{"compound": "pristine surface of amorphous InGaZnO4", "system": "C atom (bonded to 3 H and C; one of 2 alike) of intact adsorbed Ru(EtCp)2, coverage 0.86 per nm²", "method": "r2SCAN on r2SCAN+rVV10 geometries", "remark": "one small patch, and a learned potential made the glass; a bond of the surface opens", "Q_Bader of C (ground state) [e]": 0.00, "QTAIM charge of C in the presence of the core hole, including the hole's charge [e]": -1.10, "Bader electrons gained by the adsorbate upon core-hole creation (overestimates the charge transfer)": 0.12, "initial-state C 1s CLS range over like atoms (max − min) [eV]": 0.09}
{"compound": "CF2 on C-type (bixbyite) Y2O3(111) after fluorination to 3.1 bridging F per square nanometre", "system": "coverage 0.52 per nm², intact", "method": "r2SCAN+rVV10", "remark": "at best metastable, as a reacted form is lower in r2SCAN+rVV10", "slab deformation energy [eV]": 0.82, "adsorbate preparation energy [eV]": 0.93, "interaction energy of adsorbate and substrate frozen in their adsorbed geometries [eV]": -4.11, "nonlocal dispersion contribution to the adsorption energy [eV]": -0.21, "ΔZPVE upon adsorption [eV]": 0.07, "ω_max of the adsorbate (harmonic) [cm⁻¹]": 1124}
{"compound": "clean Rh(111)", "system": "N atom (bonded to H and 2 C, and to Rh of the surface) of intact adsorbed pyrrole, coverage 1.01 per nm²", "method": "PBEsol ΔSCF on r2SCAN+rVV10 geometries", "remark": "not checked against measurements", "core-level N 1s binding-energy shift (relative to N bonded to H and 2 C in gaseous pyrrole, after adding the adsorbate-free surface's work function) [eV]": -0.66}
{"compound": "Ti atom adsorbed on free-standing graphene containing a divacancy with 4 O-for-C substitutions around its edge", "method": "HSE06+rVV10 on r2SCAN+rVV10 geometries", "remark": "not checked against measurements; leaving the opening costs more; a lower state that displaces an atom of the sheet isn't counted", "penetration barrier through the sheet from the most stable site [eV]": 1.74}
{"compound": "hydroxylated rutile-SnO2(110) carrying 4.7 terminal OH nm⁻² and 4.7 bridging OH nm⁻²", "system": "reaction O-H* + Sn(NMe2)4 → O-Sn(NMe2)3* + HNMe2 (first ligand exchange), 1.29 nm² cell", "method": "r2SCAN+rVV10", "remark": "sensitive to the slab's thickness", "ZPE shift of the forward reaction barrier, from the adsorbed state [eV]": -0.02, "zero-point vibrational energy (ZPVE) correction to the TS energy, relative to the separated reactants [eV]": 0.02, "zero-point vibrational contribution to ΔE_ads in the pre-reaction state [eV]": 0.04}
{"compound": "methylated a-SiO2 (SiOCH model) with 2.8 Si-CH3 and 1.4 OH per nm²", "system": "reaction [C4H12NSi]* + Ru(cymene)(chd) → [C4H12NSi]Ru(cymene)* + chd (Ru(cymene)(chd) = (1,3-cyclohexadiene)(p-cymene)ruthenium) at a full inhibitor layer of bis(dimethylamino)dimethylsilane (bound by SiMe2(NMe2)2 + H* → SiC4H12N* + C2H7N; 0.7 per nm²), 1.45 nm² cell, gas at 10 Pa", "method": "transition-state theory on optB88-vdW//r2SCAN+rVV10", "remark": "not checked against measurements; from a constrained structure, not a true saddle; one patch of a glass that a learned potential made; the products lie above the transition state; the slab may have a lower form; the top may be a constrained point on the way into the layer; with estimated vibrations", "log10 of the rate constant from the adsorbed state in s⁻¹ at 250 °C": -10.6}
{"compound": "wurtzite AlN", "system": "Se_N, charge +1, no free-carrier scattering, 1e20 defects/cm³, averaged over directions", "method": "PBEsol (partly with r2SCAN force constants) + T-matrix and Boltzmann transport", "remark": "the same calculation in r2SCAN missed its lab check on dopants that give free carriers; the defect's scattering is probably a little low", "lattice thermal conductivity at 300 K with a boundary scattering length of 20 nm [W/(m K)]": 26.2, "lattice thermal conductivity at 300 K with a boundary scattering length of 100 nm [W/(m K)]": 50.7, "lattice thermal conductivity at 300 K with a boundary scattering length of 1000 nm [W/(m K)]": 77.4}
{"compound": "fluorine incorporated in place of oxygen in an amorphous In-Ga-O network (In-to-Ga ratio of 1 to 2)", "system": "at an O site originally bonded to Ga at 1.78 Å, In at 2.05 Å, In at 2.12 Å", "method": "DD-PBE0", "remark": "a learned potential made the glass; not checked against measurements; one site in one model; includes a lasting rearrangement of the glass", "(+/-) CTL below the CBM [eV]": 0.16}
{"compound": "gaseous InMe(tBu)", "system": "name: (tert-butyl)(methyl)indium", "method": "ωB97M-V//ωB97X-D3(BJ)", "In(5p) character of the attached electron's orbital at the anion's equilibrium geometry [%]": 38, "In(5s) character of the attached electron's orbital at the anion's equilibrium geometry [%]": 26, "C(2p) character of the attached electron's orbital at the anion's equilibrium geometry [%]": 21, "H(1s) character of the attached electron's orbital at the anion's equilibrium geometry [%]": 6, "contribution from outside the free atoms' occupied shells to the extra electron's orbital in the optimised anion [%]": 5, "RMS orbital radius of the additional electron in the relaxed negative ion [angstrom]": 2.4}
{"compound": "scission of the B–O bond in the borosilicate glass model cluster BF2-OSi(OH)3 by aqueous OH⁻", "system": "3 further explicit waters, etchant at 1 mol/L, associative path", "method": "PBE0-D3(BJ)/SMD//B3LYP-D4", "remark": "this method missed its lab check", "G(reactant complex) − G(separated reactants) at 25 °C [kJ mol⁻¹]": -26.2, "G_rel of the intermediate (adduct, 25 °C, separated reactants as reference) [kJ mol⁻¹]": -109.9, "free energy of the product complex with respect to the isolated reactants at 25 °C [kJ mol⁻¹]": -108.5}
{"compound": "Ta2N", "space_group": "P-31m, No. 162", "system": "Al_N, the lowest of the inequivalent sites", "method": "r2SCAN meta-GGA", "remark": "not checked against measurements", "defect formation energy of dissolved Al, chemical potentials set by bulk Al and N2 [eV]": 7.26}
{"compound": "gas-phase dissociative electron attachment e⁻ + SnH3(OiPr) → SnH2(OiPr)⁻ + H", "method": "CCSD(T)//ωB97X-D3(BJ)", "remark": "not checked against measurements", "thermochemical threshold at 0 K [eV]": 0.90}
{"compound": "P42/nmc tetragonal Hf0.5Zr0.5O2 containing 6.25% silicon on the metal sites", "system": "clamped to the polar phase's (111) plane at -3% biaxial strain, in its own lowest orientation, one quasi-random Hf15Zr15Si2O64 cell", "method": "r2SCAN+rVV10", "remark": "not checked against measurements; the tetragonal cell is distorted, and is tetragonal only on average", "smallest pseudocubic lattice constant [angstrom]": 5.042, "intermediate pseudo-cubic cell parameter [angstrom]": 5.093, "pseudocubic long-axis length [angstrom]": 5.221}
{"compound": "As dangling bond (backed by two Ga and one As) near the interface of Al2O3 on As-terminated GaAs(001)", "system": "1.2 Å into the GaAs from interface 1, the upper As-terminated (001) face of GaAs against Al2O3, total charge 0, reaction: As• + H2 → As-H + H", "method": "HISS + transition-state theory with a kT/h prefactor", "remark": "one path at one site in one model; the dangling bond's spin starts on another atom; a route with other bond changes is lower; the released atom ends up bonded, not free; not checked against measurements", "log₁₀ of the forward reaction rate (s⁻¹) including zero-point energy at 125 °C": 4.6, "log₁₀ of the forward reaction rate (s⁻¹) including zero-point energy at 400 °C": 8.2, "zero-point-corrected log10 of the reverse reaction rate in s⁻¹ at 125 °C": 4.9, "zero-point-corrected log10 of the reverse reaction rate in s⁻¹ at 400 °C": 8.4}
{"compound": "reaction Ru(EtCp)(dmpd)* + O* → Ru(CH3C(CH2)CC(CH2)CH3)(EtCp)* + OH* on Ru(10-11)", "system": "dmpd: 2,4-dimethylpentadienyl", "method": "r2SCAN+rVV10//rev-vdW-DF2", "remark": "the same calculation in rev-vdW-DF2 missed its lab check", "E_act vs. separately adsorbed reactants [eV]": 1.78}
{"compound": "germanium interstitial in hydrogenated SiCN glass, 39 at.% hydrogen", "system": "charge 0, mean over cells' lowest sites", "method": "r2SCAN+rVV10 on r2SCAN geometries", "remark": "not checked against measurements; the glass is a bond-switching model", "solution energy with respect to elemental bulk Ge [eV]": 1.10, "solution energy relative to an isolated Ge atom [eV]": -2.96}
{"compound": "a-In–Ga–Zn–O with cation ratio In:Ga:Zn = 2:3:1", "system": "O atom (bonded to 1 In and 2 Ga; 2.70 Å from the defect) at an O vacancy holding one H (charge +1; as H on metal; the missing O was bonded to 2 In and 1 Ga; nearest metals Ga at 1.7 Å, In at 2.1 Å, In at 3.3 Å, In at 3.5 Å and Ga at 3.6 Å)", "method": "LAK on r2SCAN geometries", "remark": "such values missed their lab check; a learned potential made the glass", "nuclear quadrupole coupling constant C_Q of ¹⁷O [MHz]": 2.91}
{"compound": "Pt", "space_group": "Fm-3m", "system": "in tension along [110], other stresses relaxed", "method": "r2SCAN meta-GGA", "remark": "a lower, probably false magnetic state was set aside", "[001] lateral strain at a longitudinal tensile strain of 1% [%]": -0.5, "[001] lateral strain at a longitudinal tensile strain of 1.75% [%]": -1.0, "[001] lateral strain at a longitudinal tensile strain of 2.1% [%]": -1.2, "[001] lateral strain at a longitudinal tensile strain of 2.5% [%]": -1.4, "[001] lateral strain at a longitudinal tensile strain of 3% [%]": -1.8, "[001] lateral strain at a longitudinal tensile strain of 3.8% [%]": -2.3}
{"compound": "amorphous Ta2O5 with 4.7 OH groups/nm²", "system": "N atom (in C6H18N3Ti; bonded to 2 C and Ti; accepting an H bond from O; one of 3 alike) of the adsorbed product of the step O-H* + Ti(NMe2)4 → O-Ti(NMe2)3* + HNMe2, coverage 0.79 per nm²", "method": "r2SCAN ΔSCF on r2SCAN+rVV10 geometries", "remark": "not checked against measurements; one small patch, and a learned potential made the glass; the surface is metastable, as it has a lower form; the product may have lower forms", "N 1s binding energy minus that of N bonded to 2 C and Ti in gas-phase Ti(NMe2)4 [eV]": -0.53, "initial-state part of the N 1s shift (relative to N bonded to 2 C and Ti in gaseous Ti(NMe2)4) [eV]": 0.53, "final-state (screening) part of the N 1s shift (relative to N bonded to 2 C and Ti in gaseous Ti(NMe2)4) [eV]": -1.06}
{"compound": "non-crystalline Si3N4 with 4.3 surface NH2 and 4.3 surface NH per square nanometer", "system": "reaction N-H* + HfCp(NMe2)3 → N-Hf(C5H5)(NMe2)2* + HNMe2 (HfCp(NMe2)3 = (cyclopentadienyl)tris(dimethylamido)hafnium) at a full inhibitor layer of acetic acid (bound by AcOH + NH2* → C2H3O2* + NH3; 4.3 per nm²), less one molecule per cell,, 1.16 nm² cell", "method": "ωB97M-V//r2SCAN+rVV10", "remark": "not checked against measurements; its edge-sharing tetrahedra may be unusually reactive; one patch of a glass that a learned potential made; the slab has a lower form", "energy of the transition state with respect to the separated reactants [eV]": 0.31, "reaction barrier from the adsorbed state [eV]": 1.42, "ΔE‡ shift of the TS level by the inhibitor (inhibited − uninhibited, best site on each) [eV]": 0.86, "energy of the adsorbed products relative to the separated reactants [eV]": -0.59, "overall reaction energy, separated reactants to separated products [eV]": -1.13}
{"compound": "Zn substituting for one Mo atom at a depth of 1.4 Å in Mo(100)", "method": "rev-vdW-DF2", "remark": "this method missed its lab check on pure metals", "ΔE_sub (Zn from Zn(s), Mo to Mo(s)) [eV]": 0.93, "solute segregation energy (zero at the corresponding site 4.6 Å deep, negative where this site is more stable) [eV]": 0.05}
{"compound": "L12 NbRu3", "space_group": "Pm-3m, No. 221", "system": "(110) top surface, current in that plane and perpendicular to [001], single crystal with fully diffuse surfaces", "method": "r2SCAN + a Boltzmann size-effect model", "remark": "not checked against measurements; its bulk resistivity comes from a calculation that missed its lab check", "resistivity of a 5 nm wide square wire at 295 K [μΩ-cm]": 23.0, "resistivity of a 10 nm wide square wire at 295 K [μΩ-cm]": 17.9, "resistivity of a 20 nm wide square wire at 295 K [μΩ-cm]": 15.3}
{"compound": "anatase TiO2 with 1 Al for Ti and 1 P for Ti in 16 formula units", "system": "lowest arrangement found, stress-free, space group P1, the ideal anatase cell's axes a ≤ b", "method": "PBEsol on r2SCAN+rVV10 geometries", "remark": "not checked against measurements", "mean Born effective charge Z*aa of P [e]": 3.51, "mean P BEC along b [e]": 5.09, "average Born effective charge of P along the c axis [e]": 4.71, "mean Born effective charge Z*aa of O [e]": -3.09, "mean O BEC along b [e]": -2.88, "average Born effective charge of O along the c axis [e]": -2.59}
{"compound": "the gas-phase dissociation SnCl2(OiPr) → SnCl(OiPr) + Cl", "method": "ωB97M-V//ωB97X-D3(BJ)", "remark": "not checked against measurements", "energy required to break the bond at T = 0 K [eV]": 1.82}
{"compound": "MoP", "space_group": "P-6m2, No. 187", "system": "freestanding 0.84-nm-thick (10-10)-oriented thin film, 6 atomic layers, unlike faces with the top one P-terminated, with 9.7 N atoms/nm² adsorbed in an ordered layer on the top face", "method": "r2SCAN meta-GGA", "remark": "not checked against measurements; the adsorbed layer is unstable against desorbing as molecules", "E_ads per N atom (vs. ½ N2, negative = exothermic, ZPE excluded) [eV]": 0.99}
{"compound": "gas-phase dissociative ionization e⁻ + Ni(CO)(CNMe) → Ni(CNMe) + CO⁺ + 2 e⁻", "system": "CNMe: methyl isocyanide", "method": "PBE0-D3(BJ)//ωB97X-D3(BJ)", "remark": "not checked against measurements", "thermochemical threshold at 0 K [eV]": 16.16}
{"compound": "a free-standing (001) film of 6 cation layers cut from tetragonal (P42/nmc) Hf0.5Zr0.5O2", "system": "indexed on a 3.6 × 3.6 × 5.2 Å cell, Hf and Zr in alternate planes, with 1 × (3 O replaced by 2 N) on each face per 26 Å² cell", "method": "r2SCAN+rVV10", "remark": "not checked against measurements; the film left that phase as it relaxed, and what it became depends on the search", "⟨dM–N⟩ for surface μ_4-N [angstrom]": 2.18, "average Bader charge of 4-fold coordinated surface N [e]": -1.72, "⟨dM–O⟩ for surface μ_2-O [angstrom]": 2.02, "average Bader charge of 2-fold coordinated surface O [e]": -1.29}
{"compound": "an interstitial O2 molecule in amorphous In-Zn oxide (In:Zn = 2:1)", "system": "at a site beside a void where it rests at charge 0 as a triplet O2 molecule, with O bonded to no metal, and O bonded to In at 2.56 Å, Fermi level at the conduction band minimum, against O2 gas", "method": "HISS", "remark": "a learned potential made the glass; not checked against measurements, and a related check on crystals missed; without dispersion; one site in one model", "formation energy at charge 0 [eV]": 1.34, "formation energy at charge -1 [eV]": 0.64, "formation energy at charge -2 [eV]": -0.23}
{"compound": "isolated system of one neutral neon atom and one neutral selenium atom", "system": "lowest electronic state found, head-on collision, by centre-of-mass energy", "method": "scalar-relativistic r2SCAN", "remark": "not checked against measurements", "distance of closest approach at 1 eV [angstrom]": 2.123, "distance of closest approach at 3 eV [angstrom]": 1.753, "distance of closest approach at 10 eV [angstrom]": 1.370, "distance of closest approach at 30 eV [angstrom]": 1.114, "distance of closest approach at 100 eV [angstrom]": 0.869, "distance of closest approach at 300 eV [angstrom]": 0.660}
{"compound": "the gas-phase ion-pair formation e⁻ + Si(NH2)(NMe2)2 → Si(NMe2)2⁺ + NH2⁻ + e⁻", "method": "r2SCAN-D4//ωB97X-D3(BJ)", "remark": "not checked against measurements", "thermochemical threshold at 0 K [eV]": 9.29}
{"compound": "interstitial H in amorphous In-Ga-Zn-O with an In:Ga:Zn atomic ratio of 2:1:3", "method": "HSE06 (relaxed in HSE06)", "remark": "a learned potential made the glass; not checked against measurements; the RPA puts such levels lower in energy; some of its traps are shallow in r2SCAN, and may ionise in a larger cell", "standard deviation over sites of the Fermi level at which charge states +1 and -1 have equal formation energy [eV]": 0.21, "σ of ε(+1/-1) over sites, after any downhill hop at each charge [eV]": 0.22}
{"compound": "isolated system of one neutral chromium atom and one neutral strontium atom", "system": "lowest electronic state found, relative to the separate atoms", "method": "scalar-relativistic MP2", "remark": "not checked against measurements", "pair potential V(r) at r = 1.6 Å [eV]": 8.779, "pair potential V(r) at r = 2 Å [eV]": 3.453, "pair potential V(r) at r = 2.2 Å [eV]": 1.931, "pair potential V(r) at r = 2.4 Å [eV]": 0.977, "pair potential V(r) at r = 2.6 Å [eV]": 0.375, "pair potential V(r) at r = 2.8 Å [eV]": 0.017}